Computed values

Crystal & Symmetry & Case & Functional & Remark & Result \\
\hline
W-Mo-Sn compound WMoSn & I4/mmm & -1% biaxial strain parallel to (001) & revTPSS & - & density of states within about 0.2 eV of the Fermi level 0.329 states/eV per atom \\
2H-TaTe2 & P63/mmc & - & LDA & - & density of states within about 0.2 eV of the Fermi level 0.880 states/eV per atom \\
Mg-Zr-Ag compound MgZr4Ag & P4/mmm & lattice fixed to that of MgZr4Cu & PBEsol & - & density of states within about 0.2 eV of the Fermi level 0.953 states/eV per atom; Drude plasma energy (mean over directions) 3.658 eV; Drude plasma energy (in the basal plane) 3.762 eV; Drude plasma energy (along c) 3.441 eV; resistivity times mean free path, ρλ (mean over directions) 13.98 10⁻¹⁶ Ω m²; resistivity times mean free path, ρλ (in the basal plane) 12.16 10⁻¹⁶ Ω m² \\
Ti3NbC2N2 & P4mm & - & PBEsol & - & density of states within about 0.2 eV of the Fermi level 0.380 states/eV per atom; shear modulus (Hill average) 203.9 GPa; Young's modulus (Hill average) 497.3 GPa; elastic constant C11 559.6 GPa; elastic constant C12 196.0 GPa; elastic constant C13 127.2 GPa \\
Nb-Ni compound Nb2Ni & I4/mcm & +0.8% biaxial strain parallel to (100) & vdW-DF3-opt2 & - & density of states within about 0.2 eV of the Fermi level 1.229 states/eV per atom \\
LaAgGa2 & R-3m & - & r2SCAN & - & density of states within about 0.2 eV of the Fermi level 0.413 states/eV per atom; mean Fermi velocity 6.047 10⁵ m/s; Drude plasma energy (mean over directions) 4.372 eV; Drude plasma energy (in the basal plane) 4.660 eV; Drude plasma energy (along c) 3.730 eV; resistivity times mean free path, ρλ (mean over directions) 16.60 10⁻¹⁶ Ω m² \\
CaLaPdCu & F-43m & - & PBEsol & - & density of states within about 0.2 eV of the Fermi level 0.646 states/eV per atom; mean Fermi velocity 4.967 10⁵ m/s; shear modulus (Hill average) 24.77 GPa; Young's modulus (Hill average) 65.75 GPa; elastic constant C11 95.54 GPa; elastic constant C12 47.53 GPa \\
Mg-Pt-Pd compound MgPtPd2 & P4/mmm & +1% biaxial strain parallel to (001) & LDA & - & density of states within about 0.2 eV of the Fermi level 0.973 states/eV per atom; mean Fermi velocity 3.785 10⁵ m/s; energy relative to the unstrained cell 1.243 meV/atom; mean in-plane stress, positive in tension 1.294 GPa \\
GeHf3C3Sn & Pmm2 & - & LDA & - & density of states within about 0.2 eV of the Fermi level 0.461 states/eV per atom \\
Zr-Ti-Pt compound ZrTiPt & P4/nmm & - & HSE06 & - & density of states within about 0.2 eV of the Fermi level 0.427 states/eV per atom \\
calcium lithium aluminum sulfide (CaLi2AlS4) & I-42m & - & PBEsol+D3(BJ)+SOC & - & density of states within about 0.2 eV of the Fermi level 0.813 states/eV per atom \\
SrMg2InGe & I4mm & - & optB88-vdW & - & density of states within about 0.2 eV of the Fermi level 0.256 states/eV per atom \\
Au-Zn compound Au3Zn & P-6m2 & - & optB86b-vdW & - & density of states within about 0.2 eV of the Fermi level 0.311 states/eV per atom; mean Fermi velocity 9.690 10⁵ m/s; shear modulus (Hill average) 24.86 GPa; Young's modulus (Hill average) 70.41 GPa; elastic constant C11 159.1 GPa; elastic constant C12 128.1 GPa \\
Sc-Hf-Zn-Ga compound ScHfZnGa & P4mm & - & r2SCAN & - & density of states within about 0.2 eV of the Fermi level 0.337 states/eV per atom; mean Fermi velocity 2.969 10⁵ m/s; Drude plasma energy (mean over directions) 2.243 eV; Drude plasma energy (along c) 2.069 eV; resistivity times mean free path, ρλ (mean over directions) 43.78 10⁻¹⁶ Ω m²; resistivity times mean free path, ρλ (in the basal plane) 46.35 10⁻¹⁶ Ω m² \\
TiPt2Se4Te2 & P-3m1 & -2% strain applied along the [11-20] axis & rVV10 & - & density of states within about 0.2 eV of the Fermi level 0.413 states/eV per atom; spin polarisation near the Fermi level 43.60 %; largest spin moment on one atom 0.273 μB; energy relative to the unstrained cell 2.699 meV/atom; uniaxial stress, positive in tension -1.818 GPa \\
Ta-Fe-Co compound Ta4FeCo & I422 & +4.5% [110]/[001] shear strain & TM & - & density of states within about 0.2 eV of the Fermi level 0.978 states/eV per atom; energy relative to the unstrained cell 6.909 meV/atom; shear stress 3.259 GPa \\
Li-Au-Cu compound Li2AuCu3 & P4/mmm & - & SCAN & - & density of states within about 0.2 eV of the Fermi level 0.285 states/eV per atom \\
AuIn2 & Fm-3m & +0.75% uniaxial strain along [110] & SOGGA11 & - & density of states within about 0.2 eV of the Fermi level 0.332 states/eV per atom; mean Fermi velocity 11.98 10⁵ m/s; energy relative to the unstrained cell 0.138 meV/atom; uniaxial stress, positive in tension 0.395 GPa \\
Sr3InO & Pm-3m & - & LDA & - & density of states within about 0.2 eV of the Fermi level 1.002 states/eV per atom \\
TiFe2Co2Au & Imm2 & +1% biaxial strain in the (001) plane & PBEsol & doubtful & density of states within about 0.2 eV of the Fermi level 0.789 states/eV per atom; spin polarisation near the Fermi level -36.25 %; largest spin moment on one atom 2.168 μB; energy relative to the unstrained cell 2.437 meV/atom; mean in-plane stress, positive in tension 3.138 GPa \\
BaCaIr2Ge6 & Amm2 & - & optPBE-vdW & - & density of states within about 0.2 eV of the Fermi level 0.404 states/eV per atom \\
WAl & P4/nmm & - & r2SCAN & - & density of states within about 0.2 eV of the Fermi level 0.419 states/eV per atom; mean Fermi velocity 5.015 10⁵ m/s \\
A15 Nb3Ge & - & -0.75% strain applied along the [110] axis & PBEsol & - & density of states within about 0.2 eV of the Fermi level 1.319 states/eV per atom; energy relative to the unstrained cell -0.999 meV/atom; uniaxial stress, positive in tension -0.376 GPa \\
tin silicide (Sn2Si) & P-3m1 & - & TASK & - & density of states within about 0.2 eV of the Fermi level 0.084 states/eV per atom \\